First-principles data

rhombohedral MoS$_{2}$, +2.25% biaxial strain parallel to (0001)
functional: GFN1-xTB (tight binding)
remark: doubtful: it relaxed to a cell whose proportions differ from the given one's by over 8%
strain energy per atom: 10.34 meV/atom
avg. in-plane stress (+ = tension): 3.989 GPa

Cs$_{2}$CuF$_{6}$ (space group Fm-3m), -3% strain along [111], no Poisson relaxation
functional: MACE-MPA-0 (machine-learned potential)
strain energy per atom: 1.537 meV/atom
uniaxial stress (tension positive): -0.601 GPa

Pb$_{2}$HfSnO$_{6}$ (space group Pmm2), -2% biaxial strain parallel to (010)
functional: PBE
strain energy per atom: 9.293 meV/atom
avg. in-plane stress (+ = tension): -5.115 GPa

ordered W$_{0.25}$Mo$_{0.75}$ (space group C2/m), (010) biaxial strain, ε$_{∥}$ = -1.5%, ε$_{⊥}$ = 0
functional: PET-OMat-S (machine-learned potential)
strain energy per atom: 13.87 meV/atom
avg. in-plane stress (+ = tension): -9.718 GPa

Fe5Pt3Ni2 (space group P4/mmm), -0.75% uniaxial strain along [100]
functional: PET-OMat-S (machine-learned potential)
strain energy per atom: 0.647 meV/atom
uniaxial stress (tension positive): -2.252 GPa

Ti2Sn3O10 (space group Cmmm), +1.5% shear strain between [001] and [010]
functional: rigid-ion Morse (force field)
strain energy per atom: 0.902 meV/atom
stress in shear: 1.701 GPa

W$_{2}$MoGeSi$_{5}$ (space group Fmm2), +1.6% biaxial strain parallel to (001)
functional: LDA
strain energy per atom: 10.52 meV/atom
avg. in-plane stress (+ = tension): 7.776 GPa

ordered Ge$_{0.75}$Si$_{0.25}$O$_{2}$ (space group P2), +3% axial strain in the [100] direction
functional: PBE
strain energy per atom: 7.320 meV/atom
uniaxial stress (tension positive): 8.919 GPa

rutile TiO2 (space group P42/mnm), +1.5% biaxial strain in the (001) plane
functional: Buckingham (force field)
strain energy per atom: 6.225 meV/atom
avg. in-plane stress (+ = tension): 6.431 GPa

TiVC$_{2}$ (space group R-3m), +3.38% shear, axes [1-100] and [0001]
functional: GFN1-xTB (tight binding)
strain energy per atom: 4.121 meV/atom
stress in shear: 4.377 GPa

ordered Si$_{2.5}$Ge$_{0.5}$N$_{4}$ (space group Pm), +0.75% biaxial strain parallel to (001)
functional: SevenNet-l3i5+D3(BJ) (machine-learned potential)
strain energy per atom: 1.481 meV/atom
avg. in-plane stress (+ = tension): 2.946 GPa

SnSi$_{3}$C$_{2}$Ge$_{2}$ (space group Pm), -1.6% biaxial strain parallel to (010)
functional: GFN1-xTB (tight binding)
strain energy per atom: 6.388 meV/atom
avg. in-plane stress (+ = tension): -3.828 GPa

cubic BAs (space group F-43m), -2.4% biaxial strain in the (001) plane, other dimensions held
functional: RPBE
strain energy per atom: 16.36 meV/atom
avg. in-plane stress (+ = tension): -7.809 GPa

ordered W$_{0.5}$Mo$_{0.5}$Te$_{2}$ (space group P-6m2), -0.8% axial strain in the [1-100] direction
functional: rVV10
strain energy per atom: 0.598 meV/atom
uniaxial stress (tension positive): -0.896 GPa

TaNbW$_{5}$Mo (space group R3m), -1.6% biaxial strain parallel to (0001)
functional: PBEsol
strain energy per atom: 11.93 meV/atom
avg. in-plane stress (+ = tension): -7.461 GPa

Na$_{4}$CuPdF$_{8}$ (space group P-1), +2.4% biaxial strain parallel to (001)
functional: MACE-MPA-0+D3(BJ) (machine-learned potential)
strain energy per atom: 3.087 meV/atom
avg. in-plane stress (+ = tension): 1.511 GPa

ordered WGe$_{0.5}$Si$_{1.5}$ (space group Cmmm), -3% strain along [100], no Poisson relaxation
functional: SevenNet-0 (machine-learned potential)
strain energy per atom: 9.672 meV/atom
uniaxial stress (tension positive): -7.573 GPa

ordered AlP$_{0.5}$As$_{0.5}$ (space group R3m), +1.5% biaxial strain parallel to (11-20)
functional: SevenNet-0+D3(BJ) (machine-learned potential)
strain energy per atom: 4.493 meV/atom
avg. in-plane stress (+ = tension): 2.249 GPa

Al$_{4}$ZrC$_{4}$ (space group P-3m1), -1% axial strain in the [1-100] direction
functional: PET-MAD-S 1.6 (machine-learned potential)
strain energy per atom: 1.154 meV/atom
uniaxial stress (tension positive): -3.106 GPa

NaCuSe (space group P4/nmm), -2.4% axial strain in the [110] direction
functional: PBEsol
strain energy per atom: 1.857 meV/atom

h-BN (space group P6$_{3}$/mmc), +1.6% strain along [1-100], no Poisson relaxation
functional: rev-vdW-DF2
strain energy per atom: 6.005 meV/atom
uniaxial stress (tension positive): 13.60 GPa

SrTiO$_{3}$ (space group R3m), +2.25% biaxial strain parallel to (11-20)
functional: rigid-ion Morse (force field)
remark: doubtful
strain energy per atom: 12.83 meV/atom
avg. in-plane stress (+ = tension): 7.304 GPa

SnS2, sheet, +3% biaxial strain in its plane
functional: TPSS
strain energy per atom: 18.09 meV/atom
average in-plane stress (tensile positive): 2.298 N/m

Al5BN6 (space group R3), +0.5% biaxial strain in the (0001) plane
functional: PET-OMAD-S (machine-learned potential)
strain energy per atom: 0.750 meV/atom
avg. in-plane stress (+ = tension): 2.413 GPa